Simulation summary

At the transition-state theory on r2SCAN+rVV10 (no better than guessing on published processes) level, the initial uptake of tetrakis(dimethylamido)hafnium after the inhibitor trimethylamine (100 Pa; a layer with a one-molecule gap in each cell wherever it stays) on clean Ru(0001) vs. amorphous HfO₂ with 6.7 OH/nm² (precursor at 10 Pa) (remark: this method missed its lab check on sticking probabilities; first steps on ideal surfaces, not a film's selectivity; one patch of a glass that a learned potential made; the limits are for a further step that takes 1 s or no time; this approach missed its lab check on selectivity; uptake on Ru(0001) may be too high) shows a lower bound on the orders of magnitude by which uptake is faster on Ru(0001) than on HfO₂ at 150 °C of -5.5, a lower bound on the orders of magnitude by which uptake is faster on Ru(0001) than on HfO₂ at 250 °C of -6.5, a lower bound on the orders of magnitude by which uptake is faster on Ru(0001) than on HfO₂ at 350 °C of -7.1, an orders of magnitude by which uptake on Ru(0001) is faster than on HfO₂ at 150 °C, upper limit of -3.4, an orders of magnitude by which uptake on Ru(0001) is faster than on HfO₂ at 250 °C, upper limit of -4.8 and an orders of magnitude by which uptake on Ru(0001) is faster than on HfO₂ at 350 °C, upper limit of -5.7.